| compound | theory | remark | harmonic free energy of adsorption at 10 Pa and 200 °C [eV] | harmonic free energy of adsorption at 10 Pa and 300 °C [eV] | harmonic free energy of adsorption at 10 Pa and 400 °C [eV] |
|---|---|---|---|---|---|
| SiF₄ adsorbed on Si-terminated IrSi(011) (axes b < a < c) | r2SCAN+rVV10//rev-vdW-DF2 | the same calculation in rev-vdW-DF2 missed its lab check on binding energies | 0.74 | 0.95 | 1.16 |
| CH₃ adsorbed on the Al/Ir-terminated IrAl(110) surface | rev-vdW-DF2 | this method missed its lab check on binding energies | -0.86 | -0.64 | -0.42 |
| AlCl3 adsorbed on Al/Rh-terminated RhAl(110) | rev-vdW-DF2 | this method missed its lab check on binding energies | -0.69 | -0.44 | -0.20 |
| C2H2 adsorbed on Ru/Si-terminated CsCl-type RuSi(110) | r2SCAN+rVV10//rev-vdW-DF2 | the same calculation in rev-vdW-DF2 missed its lab check on binding energies | -0.78 | -0.52 | -0.26 |
| CH₃Cl adsorbed on the Al/Ni-terminated NiAl(110) surface | r2SCAN+rVV10//rev-vdW-DF2 | the same calculation in rev-vdW-DF2 missed its lab check on binding energies | 0.67 | 0.87 | 1.07 |
| HF adsorbed on the Ni/Si-terminated NiSi(111) surface | rev-vdW-DF2 | this method missed its lab check on binding energies | 0.70 | 0.88 | 1.07 |
| MoOI₄ adsorbate on Mo(321) | RPBE//rev-vdW-DF2 | the same calculation in rev-vdW-DF2 missed its lab check on binding energies; some starts fell apart, so it may be short-lived | -4.37 | -4.08 | -3.78 |
| CH₃NH₂ adsorbate on Ru(10-11) | rev-vdW-DF2 | this method missed its lab check on binding energies | -0.19 | 0.05 | 0.29 |
| CH₂NH adsorbate on Pt(111) | r2SCAN+rVV10//rev-vdW-DF2 | the same calculation in rev-vdW-DF2 missed its lab check on binding energies | -0.52 | -0.24 | 0.04 |
| single-atom Cl adsorbate on the Rh(211) facet | RPBE//rev-vdW-DF2 | the same calculation in rev-vdW-DF2 missed its lab check on binding energies | -2.41 | -2.21 | -2.01 |
| Si2H6 adsorbed on Mo/Si-terminated tetragonal MoSi2(110) | RPBE//rev-vdW-DF2 | the same calculation in rev-vdW-DF2 missed its lab check on binding energies; an adsorbate has partly split | 0.11 | 0.37 | 0.64 |
| SiCl₂F₂(ads) on Mo₅Si₃(110) with Si termination | rev-vdW-DF2 | this method missed its lab check on binding energies | 0.86 | 1.10 | 1.33 |
| SiClI3 adsorbed on Si-terminated C54-TiSi2(111) | optB88-vdW//rev-vdW-DF2 | the same calculation in rev-vdW-DF2 missed its lab check on binding energies | 0.54 | 0.80 | 1.07 |
| CH3NH2 adsorbed on N-terminated ε-TaN(10-11) | RPBE//rev-vdW-DF2 | the same calculation in rev-vdW-DF2 missed its lab check on binding energies | 0.00 | 0.24 | 0.48 |
| CH3NH2 adsorbed on Si-terminated CoSi2(111) | r2SCAN+rVV10//rev-vdW-DF2 | the same calculation in rev-vdW-DF2 missed its lab check on binding energies | -0.12 | 0.12 | 0.36 |
| SiO adsorbed on the Co/Si-terminated CoSi(100) surface | RPBE//rev-vdW-DF2 | the same calculation in rev-vdW-DF2 missed its lab check on binding energies | -0.72 | -0.47 | -0.23 |